LDA (CP2K, unrelaxed, basis: double-ζ polarised, grid ry: 600, mesh ang: 28, reach ang: 12, transmission mesh ang: 130) predicts that a Σ27(552) grain boundary in Mo has a grain boundary specific resistivity of 0.696 fΩ m².